{"compound": "Na2TiTeO6", "space_group": "R3, No. 146", "method": "HSE06", "remark": "without LO-TO splitting", "highest-frequency Γ mode without LO–TO splitting [cm-1]": 722}
{"compound": "Nb2WC2", "space_group": "R3m", "method": "PET-OMat-S (machine-learned potential)", "elastic tensor component C44 [GPa]": 113.7, "isotropic Poisson ratio (VRH)": 0.297, "polycrystalline longitudinal sound velocity [km s⁻¹]": 6.422, "transverse sound velocity v_t of the polycrystalline aggregate [km s⁻¹]": 3.453, "elastic-constant Debye temperature T_D [K]": 492.3}
{"compound": "Mg3Cd4S5Se2", "space_group": "R3m, No. 160", "method": "PET-OMAD-S (machine-learned potential)", "remark": "without LO-TO splitting", "highest-frequency Γ mode without LO–TO splitting [cm-1]": 365}
{"compound": "intermetallic W3Mo2Ru", "space_group": "P4/mmm, No. 123", "method": "r2SCAN", "theoretical density [g/cm³]": 15.09, "average distance from each atom to its closest neighbor [Å]": 2.704, "unit cell dimension a [Å]": 3.142, "unit-cell parameter c [Å]": 9.412, "mean bond length between the W site and its 8 nearest neighbours [Å]": 2.720}
{"compound": "Ca2BN2I", "space_group": "R-3m, No. 166", "method": "PBEsol", "formation energy per atom [eV atom⁻¹]": -1.41}
{"compound": "intermetallic YScCu2Ga2", "space_group": "P-3m1, No. 164", "system": "at 9 GPa", "method": "r2SCAN", "unit cell dimension a [Å]": 4.170, "unit-cell parameter c [Å]": 6.530, "theoretical density [g/cm³]": 6.762, "average distance from each atom to its closest neighbor [Å]": 2.572, "min. Ga–1NN distance [Å]": 2.408, "longest center-to-vertex distance in the Ga coordination polyhedron [Å]": 2.408}
{"compound": "intermetallic V6NiPt", "space_group": "Pm-3, No. 200", "method": "PET-OMat-S (machine-learned potential)", "bulk modulus B [GPa]": 199}
{"compound": "MgGa2", "space_group": "P-62m", "method": "LDA", "electronic density of states near the Fermi level (within about 0.2 eV) [states/eV per atom]": 0.384}